First-principles data

Y5Sn (space group Cmmm) by r2SCAN (remark: metallic, and in good metals electrons carry most of the heat) => bulk over shear modulus 1.59, longitudinal sound speed 4.02 km/s, transverse sound speed 2.35 km/s, mean sound speed 2.61 km/s, Debye temperature 249 K, minimum lattice thermal conductivity 0.50 W/(m K)
Ca2ZnF6 (space group P21/c) by r2SCAN => electron density of states mass 0.59 m_e, effective density of conduction states at 300 K 1.1e+19 per cm³, distance to the next conduction band 2.00 eV, hole density of states mass 37 m_e, effective density of valence states at 300 K 5.6e+21 per cm³, distance to the next valence band 0.00 eV
TiNiRuZn (space group Pmmm) by r2SCAN => volume 13.0 Å³ per atom
AgBi2S3F (space group P21/m) by r²SCAN+SOC => valence spin splitting 0.00 meV, valence spin splitting coefficient α 0.00 eV Å, conduction spin splitting 0.00 meV, conduction spin splitting coefficient α 0.00 eV Å
Fr2NaMgF6 (space group Fm-3m) by r2SCAN => formation energy -2.89 eV per atom
Rb2PbCdBr6 (space group Fm-3m) by r²SCAN+rVV10 => energy above hull 65 meV/atom, cohesive energy 2.89 eV/atom, density 4.44 g/cm³, formation energy with spin-orbit coupling -1.366 eV/atom
CaSbAsO6 (space group P-31c) by r²SCAN shifted to the HSE06 gap => refractive index at long wavelengths 1.81, electronic permittivity 3.29, refractive index at 589 nm 1.84, birefringence at long wavelengths 0.065, birefringence at 589 nm 0.069, Abbe number 51
C14H22N8O12 (space group P-1) by r²SCAN+rVV10 => mean Bader charge (C) 0.23 e, mean Bader charge (H) 0.24 e, mean Bader charge (O) -0.58 e, mean Bader charge (N) -0.18 e
Ce2Zn6Ge3 (space group P-62m) by r2SCAN => states at the Fermi level per eV per atom of its element (Ce 5d) 0.25, states at the Fermi level per eV per atom of its element (Ce 4f) 0.21, states at the Fermi level per eV per atom of its element (Zn 3d) 0.003, states at the Fermi level per eV per atom of its element (Ge 4s) 0.010, states at the Fermi level per eV per atom of its element (Ge 4p) 0.064
LaScPt2Si2 (space group P-3m1) by r2SCAN => electrons per atom (filled shells, Pt 5d) 8.9, band centre from the Fermi level (filled shells, Pt 5d) -3.97 eV, electrons per atom (filled shells, Si 3p) 3.0, band centre from the Fermi level (filled shells, Si 3p) -3.29 eV
TiF (space group R-3m) by r²SCAN+U+rVV10 => colour CIELAB (L*) 68, colour CIELAB (a*) 5, colour CIELAB (b*) -6, colour CIELAB (C*) 8
C7H7N2NdO8 (space group P-1) by r²SCAN+rVV10 => hole mass (at 10° from a) 32 m_e, hole mass (at 22° from [011]) 39 m_e
TaNb6Ni6 (space group R-3m) by r2SCAN => mean Bader basin volume (Ta) 15.2 Å³, mean Bader basin volume (Nb) 15.3 Å³, mean Bader basin volume (Ni) 13.2 Å³
Sr3Al2N4 (space group Pnna) by HSE06 => calculated least direct gap 3.08 eV, calculated band gap with spin-orbit coupling 3.01 eV
Sc6Mg2CN (space group Fm-3m) by r2SCAN => colour CIELAB (L*) 74, colour CIELAB (a*) -1, colour CIELAB (b*) 2, colour CIELAB (C*) 2
Ta6AlSn (space group Pm-3) by r2SCAN => permittivity at 633 nm (ε1) 4.3, permittivity at 633 nm (ε2) 27
Cs4SnO4 (space group P21/c) by HSE06 => calculated least direct gap 4.11 eV, calculated band gap with spin-orbit coupling 4.11 eV, calculated least direct gap with spin-orbit coupling 4.11 eV
Sr2FeTcO6 (space group I4/m) by r²SCAN+U => permittivity at 633 nm (ε1) 2.8, permittivity at 633 nm (ε2) 3.0
Ba2Y2CuPtO8 (space group Pnma) by r2SCAN => gap slope with pressure 8.1 meV/GPa, calculated gap slope with log volume -1.05 eV, calculated least direct gap slope with log volume -1.04 eV, log moment slope with log volume 0.02, hydrostatic bulk modulus 131 GPa
NiIr3 (space group Pmmm) by r2SCAN => mean Bader charge (Ni) 0.32 e, mean Bader charge (Ir) -0.11 e
Y3Al (space group Immm) by r2SCAN => mean interband ε2 from 800 to 2500 nm 31
CaCo2As2 (space group I4/mmm) by r2SCAN => bulk modulus 92 GPa
MnFeTe2 (space group P-4m2) by r²SCAN+rVV10 => largest spin moment within a sphere 3.98 μB
LiLaBe2H8 (space group P-3) by r2SCAN => formation energy -0.38 eV per atom
Ba2MnS3F2 (space group Pnma) by r2SCAN => energy above hull 76 meV/atom, cohesive energy 4.66 eV/atom, density 4.24 g/cm³
Ca2ErPaSb4 (space group P2/m) by HSE06 (remark: 4f levels left out) => calculated band gap 0.38 eV
V3Cr (space group R-3m) by r2SCAN => magnetic moment 0.00 μB per atom
Ba2OSe (space group I-42d) by r²SCAN+rVV10 => quadrupole coupling size (O) 0.440 MHz, highest NQR line (O) 0.132 MHz, field gradient Vzz (Se) 4.28 ×10²¹ V/m², field gradient's asymmetry (Se) 0.00
ordered Ta2.5Nb0.5Pt (space group P-4m2) by r2SCAN => calculated band gap with spin-orbit coupling 0.00 eV
K2Na2ThO4 (space group C2/m) by r²SCAN shifted to the HSE06 gap => onset of direct absorption at 1 per μm 3.43 eV, calculated onset above band gap 0.08 eV, onset of direct absorption at 10 per μm 4.76 eV, direct absorption at 589 nm 0.00 per μm, efficiency of an ideal solar cell 0.5 μm thick by direct absorption 1.4 %
La2CoIr4P3 (space group P-4m2) by r2SCAN => states at the Fermi level per eV per atom of its element (La 5d) 0.43, states at the Fermi level per eV per atom of its element (La 4f) 0.094, states at the Fermi level per eV per atom of its element (Co 3d) 0.87, states at the Fermi level per eV per atom of its element (Ir 5d) 0.37, states at the Fermi level per eV per atom of its element (P 3p) 0.17
AlCrO2Cl2 (space group Pmm2) by r²SCAN+U+rVV10 => magnetic moment 0.00 μB per atom